DFT results

PET-OMat-S (machine-learned potential) gives Sb on the Sn site in cubic tin monophosphide (1 in 16) a substitution energy of 0.25 eV.